Computed values

## Ca2SiS8O28 (space group P21/c, no. 14)
r2SCAN results
mean electron effective mass: 0.78 m_e

## Ba2NiZn4 (space group I4/mmm, no. 139)
r2SCAN results
nearest neighbours (Ni–Zn): 2.27 Å
nearest neighbours (Ba–Zn): 3.34 Å

## Ni9Zn2Al (space group P4/mmm)
r2SCAN results
resistivity times mean free path along worst axis: 12.3 ×10⁻¹⁶ Ω m²
spin polarisation of current: 24 %

## YNiRhSi2 (space group I-4m2, no. 119)
r2SCAN results
log moment slope with log volume: 2.44
hydrostatic bulk modulus: 152 GPa